Simulation summary

## ordered RbInSe$_{0.5}$S$_{1.5}$ [No. 6]
vdW-DF-cx results
remark: doubtful: it includes the strain energy of another functional's geometry
enthalpy of mixing ΔH$_{mix}$ from the R$\bar{3}$m end members RbInS$_2$ and RbInSe$_2$: 6.703 meV per atom